crystal	symmetry	case	experiment	method	ΔE<sub>f</sub> [eV/atom]
KRuIr<sub>3</sub>As<sub>4</sub>	Pma2, orthorhombic	-	-	r2SCAN	-0.43
MgBeC	P4/nmm	-	-	r2SCAN+rVV10	0.03
La<sub>4</sub>C<sub>3</sub>	I-43d, cubic	-	-	r2SCAN+rVV10	-0.11
Na<sub>3</sub>Zn<sub>4</sub>InF<sub>12</sub>	Pmc2<sub>1</sub>, orthorhombic	-	-	r2SCAN+rVV10	-2.65
HgSO<sub>4</sub> (mercury(II) sulfate)	Pmn2<sub>1</sub>, orthorhombic	-	formation enthalpy -704.2 kJ/mol, or -1.216 eV/atom (orthorhombic, 298 K)	r2SCAN+rVV10	-1.19
Cd(SH)Cl	P6<sub>3</sub>mc, hexagonal	-	-	r2SCAN+rVV10	-0.77
Pb2CoTaO6	Fm-3m, No. 225	-	-	r2SCAN	-1.88
Rh<sub>8</sub>In<sub>4</sub>Ga<sub>4</sub>H	P4/mmm, tetragonal	no spin	-	r2SCAN	-0.53
Ca<sub>7</sub>BeMn<sub>8</sub>Te<sub>8</sub>O<sub>48</sub>	P1, triclinic	-	-	r2SCAN+U	-1.99
BiCuF<sub>8</sub>	P-1, triclinic	-	-	HSE06+D3	-1.57
MgHfWN<sub>4</sub>	P4<sub>1</sub>22, tetragonal	-	-	r2SCAN	-1.14
AgMo<sub>6</sub>Te<sub>6</sub>	C2/m, monoclinic	-	-	r2SCAN+rVV10	-0.24